clean Si(001)-(2×1) with a top layer of As, reaction Bi (adatom) + As (top layer) → Bi (top layer) + As (adatom) (an adatom's exchange into the top layer), 2.36 nm² cell / transition-state theory on HSE06-D3(BJ)//r2SCAN+rVV10 (remark: not checked against measurements; its electronic state is in doubt) / log10 of the rate constant in s⁻¹ at 400 °C 0.2 / log10 of the rate constant in s⁻¹ at 600 °C 3.1 / log10 of the rate constant in s⁻¹ at 800 °C 5.0 / log10 of the rate constant in s⁻¹ at 1000 °C 6.3
clean (2×1)-reconstructed Si<sub>0.5</sub>Ge<sub>0.5</sub>(001), reaction PH3(g) → PH2* + H* (dissociative adsorption) at the two atoms of one dimer (bare Si and bare Si), 2.46 nm² cell / transition-state theory on RPBE//r2SCAN+rVV10 (remark: r2SCAN+rVV10 missed its lab check on barriers; one random arrangement of the alloy) / lg(k/s⁻¹), adsorbed state → TS, at 800 °C 9.1 / lg(k/s⁻¹), adsorbed state → TS, at 1000 °C 9.6
otherwise bare Ge(001)-(2×1), reaction C2H5* → H* + C2H4(g) (β-hydride elimination; the group's β H atom goes to a surface Ge atom that is two bonds from its site) at the two atoms of one dimer (Ge-C2H5 and Ge-H), 2.56 nm² cell / transition-state theory on RPBE//r2SCAN+rVV10 (remark: not checked against measurements; the products lie above the transition state) / log10 of the rate constant in s⁻¹ at 300 °C -0.8 / log10 of the rate constant in s⁻¹ at 400 °C 1.3 / log10 of the rate constant in s⁻¹ at 500 °C 2.9
α-cristobalite SiO2(101) with 4.9 single silanols per nm², reaction O-H* + Ir(MeCp)(chd) → O-Ir(chd)* + MeCpH (first ligand exchange; chd = 1,3-cyclohexadiene), 1.63 nm² cell / transition-state theory on ωB97M-V//r2SCAN+rVV10 (remark: r2SCAN+rVV10 missed its lab check on barriers; the products lie above the transition state) / lg(k/s⁻¹), adsorbed state → TS, at 100 °C -11.0 / lg(k/s⁻¹), adsorbed state → TS, at 200 °C -6.1 / lg(k/s⁻¹), adsorbed state → TS, at 300 °C -2.9 / lg(k/s⁻¹), adsorbed state → TS, at 400 °C -0.7
otherwise H-terminated Si(001)-(2×1), reaction SiH2Cl2(g) → SiHCl2* + H* (dissociative adsorption) at neighbouring atoms of two dimers in one row (bare Si and bare Si), 2.36 nm² cell / transition-state theory on r2SCAN+rVV10 (remark: this method missed its lab check on barriers; a barrierless path may exist) / lg(k/s⁻¹), adsorbed state → TS, at 800 °C 12.1 / lg(k/s⁻¹), adsorbed state → TS, at 1000 °C 12.2
Ti(0001) with 5.1 Cl per nm² on its terrace, etch step *TiCl + *Cl → TiCl2(g) (the Ti is an adatom, and takes Cl from the terrace), 1.19 nm² cell / transition-state theory on r2SCAN+rVV10 (remark: not checked against measurements; r2SCAN+rVV10's magnetism here may be an artefact; the products lie above the transition state; the saddle may be that of another motion) / log10 of the rate constant for crossing the barrier (in s⁻¹) at 25 °C 8.4 / log10 of the rate constant for crossing the barrier (in s⁻¹) at 250 °C 10.0 / log10 of the rate constant for crossing the barrier (in s⁻¹) at 600 °C 10.9
W(110) with 0.9 Cl per nm² on its terrace, etch step *WO2 + *Cl → WO2Cl(g) (the W is an adatom, and takes Cl from the terrace), 1.13 nm² cell / transition-state theory on RPBE//r2SCAN+rVV10 (remark: not checked against measurements; a higher saddle may lie on the way; the products lie above the transition state) / log10 of the rate constant for crossing the barrier (in s⁻¹) at 25 °C -4.9 / log10 of the rate constant for crossing the barrier (in s⁻¹) at 250 °C 2.7 / log10 of the rate constant for crossing the barrier (in s⁻¹) at 600 °C 6.8
hydroxylated monoclinic-phase HfO<sub>2</sub> (-111), OH site density 2.3 per nm² terminal plus 2.3 per nm² bridging, reaction OH* + EtSH → SEt* + H2O (surface group's replacement), 1.31 nm² cell / transition-state theory on HSE06-D3(BJ)//r2SCAN+rVV10 (remark: not checked against measurements; the barrier may be largely the molecule's release from another site; the products lie above the transition state) / lg(k/s⁻¹), adsorbed state → TS, at 100 °C 9.1 / lg(k/s⁻¹), adsorbed state → TS, at 200 °C 9.9 / lg(k/s⁻¹), adsorbed state → TS, at 300 °C 10.5 / lg(k/s⁻¹), adsorbed state → TS, at 400 °C 10.9
H-terminated GaN(0001), reaction H* + H* → H2(g) (recombinative desorption) at two neighbouring top atoms (Sc-H and Ga-H), H on three top atoms in four, 1.05 nm² cell / transition-state theory on rev-vdW-DF2//r2SCAN+rVV10 (remark: r2SCAN+rVV10 missed its lab check on barriers) / log10 of the rate constant in s⁻¹ at 700 °C 8.6 / log10 of the rate constant in s⁻¹ at 900 °C 9.3 / log10 of the rate constant in s⁻¹ at 1100 °C 9.9
β-Si3N4(0001) with 6.0 F and 6.0 NH per nm², etch step (*N)2(*NH)SiF + HF(g) + H2O(g) → (*N)2SiF2···*NH2 + H2O(g) (HF adding across the Si-N back bond (to *NH), with H2O as the proton's relay), 1.50 nm² cell / transition-state theory on r2SCAN+rVV10 (remark: this method missed its lab check on barriers) / log₁₀[k(25 °C)/s⁻¹] for reaction from the adsorbed complex -11.0 / log₁₀[k(250 °C)/s⁻¹] for reaction from the adsorbed complex -2.1 / log₁₀[k(600 °C)/s⁻¹] for reaction from the adsorbed complex 2.5
hexagonal wurtzite ZnO(0001) surface hydroxylated with 5.6 bridge-bonded OH per nm², reaction O-H* + O-GaMe2* → (O)2GaMe* + CH4 (later ligand exchange; following O-H* + GaMe3 → O-GaMe2* + CH4; the grafted Ga is bonded to one O and one OH of the surface), 1.08 nm² cell / transition-state theory on RPBE//r2SCAN+rVV10 (remark: r2SCAN+rVV10 missed its lab check on barriers; may be largely strain; the polar slab has an unscreened field) / log10 of the rate constant in s⁻¹ from an intermediate at 100 °C -3.0 / log10 of the rate constant in s⁻¹ from an intermediate at 200 °C 0.2 / log10 of the rate constant in s⁻¹ from an intermediate at 300 °C 2.3 / log10 of the rate constant in s⁻¹ from an intermediate at 400 °C 3.8
clean Si(001)-(2×1) with a top layer of Ge, reaction As (adatom) + Ge (top layer) → As (top layer) + Ge (adatom) (an adatom's exchange into the top layer), 2.36 nm² cell / transition-state theory on r2SCAN+rVV10 (remark: not checked against measurements) / log10 of the rate constant in s⁻¹ at 400 °C 6.9 / log10 of the rate constant in s⁻¹ at 600 °C 8.2 / log10 of the rate constant in s⁻¹ at 800 °C 9.1 / log10 of the rate constant in s⁻¹ at 1000 °C 9.7
fluorinated β-Ga<sub>2</sub>O<sub>3</sub> (010) surface with an F coverage of 11.6 nm⁻², ligand transfer F* + AlCl3 → Cl* + AlFCl2, which hands Cl to a top Ga atom (originally bonded to 3 F and 2 O), 1.37 nm² cell / transition-state theory on HSE06-D3(BJ)//r2SCAN+rVV10 (remark: r2SCAN+rVV10 missed its lab check on barriers; a higher saddle may lie on the way; the products lie above the transition state; the surface is metastable, as it has a lower form) / log10 of the rate coefficient in s⁻¹ for crossing the activation barrier from the adsorbed state, 150 °C 4.4 / log10 of the rate coefficient in s⁻¹ for crossing the activation barrier from the adsorbed state, 250 °C 6.0 / log10 of the rate coefficient in s⁻¹ for crossing the activation barrier from the adsorbed state, 350 °C 7.1
GaF<sub>3</sub> (01-12) facet at its site of sixfold coordination, ligand transfer F* + AlCl(CH3)2 → Cl* + AlF(CH3)2, which hands Cl to a top Ga atom (originally bonded to 6 F), 2.01 nm² cell / transition-state theory on RPBE//r2SCAN+rVV10 (remark: r2SCAN+rVV10 missed its lab check on barriers; a higher saddle may lie on the way; a lower path may exist; the products lie above the transition state) / log10 of the rate constant in reciprocal seconds for surmounting the barrier from the start of the path, at 150 °C 0.7 / log10 of the rate constant in reciprocal seconds for surmounting the barrier from the start of the path, at 250 °C 3.0 / log10 of the rate constant in reciprocal seconds for surmounting the barrier from the start of the path, at 350 °C 4.5
clean Si(001) 2×1, reaction Sn (second layer) + Si (top layer) → Sn (top layer) + Si (second layer) (direct exchange between the top two layers; the two bonded atoms swap places directly, with no adatom or vacancy to help), 2.36 nm² cell / transition-state theory on HSE06-D3(BJ)//r2SCAN+rVV10 (remark: not checked against measurements; a bare dimer is flat rather than buckled in some state; its electronic state is in doubt) / log10 of the rate constant in s⁻¹ at 400 °C 4.7 / log10 of the rate constant in s⁻¹ at 600 °C 6.7 / log10 of the rate constant in s⁻¹ at 800 °C 7.9 / log10 of the rate constant in s⁻¹ at 1000 °C 8.8
Re(0001) with 8.6 O per nm² on its terrace, etch step *ReO2 + *O → ReO3(g) (the Re is an adatom, and takes O from the terrace), 1.05 nm² cell / transition-state theory on rev-vdW-DF2//r2SCAN+rVV10 (remark: not checked against measurements; a higher saddle may lie on the way; the products lie above the transition state) / log10 of the rate constant for crossing the barrier (in s⁻¹) at 25 °C -5.9 / log10 of the rate constant for crossing the barrier (in s⁻¹) at 250 °C 2.4 / log10 of the rate constant for crossing the barrier (in s⁻¹) at 600 °C 6.8
adsorbate-free Mo(110), reaction NMe2* → MeN=CH2* + H* (ligand's decomposition on a metal; following HNMe2 → NMe2* + H), 1.12 nm² cell / transition-state theory on rev-vdW-DF2//r2SCAN+rVV10 / log10 of the rate constant in s⁻¹ at 100 °C 6.7 / log10 of the rate constant in s⁻¹ at 200 °C 8.0 / log10 of the rate constant in s⁻¹ at 300 °C 8.9 / log10 of the rate constant in s⁻¹ at 400 °C 9.5
α-phase Al<sub>2</sub>O<sub>3</sub>(0001) surface after hydroxylation, with an areal density of bridging OH of 15.3 nm⁻², reaction O-H* + SiH4 → O-SiH3* + H2 (first ligand exchange), 1.37 nm² cell / transition-state theory on r2SCAN+rVV10 (remark: this method missed its lab check on barriers) / lg(k/s⁻¹), adsorbed state → TS, at 300 °C -1.3 / lg(k/s⁻¹), adsorbed state → TS, at 400 °C 0.6
(0001) surface of ruthenium carrying 8.9 F per nm² on the terrace, etch step *RuOF2 + *F → RuOF3(g) (the Ru is an adatom, and takes F from the terrace), 1.01 nm² cell / transition-state theory on rev-vdW-DF2//r2SCAN+rVV10 (remark: not checked against measurements; its electronic state is in doubt; the products lie above the transition state) / log10 of the rate constant for crossing the barrier (in s⁻¹) at 25 °C 4.9 / log10 of the rate constant for crossing the barrier (in s⁻¹) at 250 °C 8.4 / log10 of the rate constant for crossing the barrier (in s⁻¹) at 600 °C 10.3
stepped 4H-SiC(000-1) surface with bilayer steps, H-terminated except at the reaction site, reaction SiH2Cl* + H* → SiH2* + HCl(g) (elimination from an adsorbed fragment; the group's Cl leaves with the other site's H, and its Si atom bonds to that site) at an atom of a step's edge and the lower terrace's nearest (Si-SiH2Cl and C-H), 2.62 nm² cell / transition-state theory on RPBE//r2SCAN+rVV10 (remark: not checked against measurements) / log10 of the rate constant in s⁻¹ at 1100 °C 1.7 / log10 of the rate constant in s⁻¹ at 1350 °C 3.5 / log10 of the rate constant in s⁻¹ at 1600 °C 4.8
amorphous InGaZnO<sub>4</sub> surface bearing 6.9 OH groups per nm², reaction O-H* + O-W(NtBu)2(NMe2)* → (O)2W(NtBu)2* + HNMe2 (later ligand exchange; following O-H* + W(NtBu)2(NMe2)2 → O-W(NtBu)2(NMe2)* + HNMe2; the grafted W is bonded to one O and one OH of the surface), 1.16 nm² cell / transition-state theory on HSE06-D3(BJ)//r2SCAN+rVV10 (remark: r2SCAN+rVV10 missed its lab check on barriers; one patch of a glass that a learned potential made) / log10 of the rate constant in s⁻¹ at 100 °C -1.2 / log10 of the rate constant in s⁻¹ at 200 °C 1.8 / log10 of the rate constant in s⁻¹ at 300 °C 3.7 / log10 of the rate constant in s⁻¹ at 400 °C 5.0
AlN (10-10) surface, OH:Al = 1:1 and H:N = 1:1 in the top layer, OH on Al and H on N, reaction O-H* + MoO2Cl2 → O-MoO2Cl* + HCl (first ligand exchange), 0.93 nm² cell / transition-state theory on r2SCAN+rVV10 (remark: this method missed its lab check on barriers; the products lie above the transition state) / lg(k/s⁻¹), adsorbed state → TS, at 100 °C 2.1 / lg(k/s⁻¹), adsorbed state → TS, at 200 °C 4.5 / lg(k/s⁻¹), adsorbed state → TS, at 300 °C 6.0 / lg(k/s⁻¹), adsorbed state → TS, at 400 °C 7.1
clean GaN(0001) with N adatoms, strained by +1.5% in its plane, reaction 2 N (adatoms) → N2(g) (desorption of a group V dimer) at two adatoms in neighbouring hollows (bare N and bare N), not counting the cost of moving one adatom there from the 2×2 pattern, 1.08 nm² cell / transition-state theory on r2SCAN+rVV10 (remark: not checked against measurements; a spin crossing wasn't calculated; its electronic state is in doubt) / log10 of the rate constant in s⁻¹ at 700 °C -1.2 / log10 of the rate constant in s⁻¹ at 900 °C 1.3 / log10 of the rate constant in s⁻¹ at 1100 °C 3.2
α-AlF<sub>3</sub>(01-12) carrying one AlF<sub>3</sub> adspecies, ligand transfer F* + GaCl3 → Cl* + GaFCl2, which hands Cl to the added Al atom (originally bonded to 5 F), 1.92 nm² cell / transition-state theory on r2SCAN+rVV10 (remark: this method missed its lab check on barriers; a higher saddle may lie on the way; a lower path may exist; the barrier may be largely the molecule's release from another site; the products lie above the transition state) / log10 of the rate coefficient in s⁻¹ for crossing the activation barrier from the adsorbed state, 150 °C -10.9 / log10 of the rate coefficient in s⁻¹ for crossing the activation barrier from the adsorbed state, 250 °C -6.2 / log10 of the rate coefficient in s⁻¹ for crossing the activation barrier from the adsorbed state, 350 °C -3.0